Simulation summary

We ran r2SCAN+rVV10 on PbSnP4N8 (Pc) and found that its G is 69 GPa and its Young's modulus (Y) is 171 GPa.
When AcMo6S8 (R-3) is calculated with r²SCAN, the G is 43 GPa and the Young's modulus (Y) is 110 GPa.
We ran r²SCAN on Sc6CoSb2 (P-62m) and found that its G is 46 GPa and its Young's modulus (Y) is 116 GPa.
When B6Dy5MoO18 (P-3, No. 147) is calculated with r²SCAN, the G is 61 GPa and the Young's modulus (Y) is 161 GPa.